[r²SCAN] Ag2 Ba5 Sn1 (I4/mcm, #140): volume = 41.1 Å³/atom
[r²SCAN] Ce8 Co1 Ga3 (P6_3mc, #186): volume = 24.9 Å³/atom
[r2SCAN+rVV10] As3 La8 P4 (C2/m, #12): volume = 29.8 Å³/atom
[r²SCAN] CaSc3Pt4 (P4/mmm): volume = 18.6 Å³/atom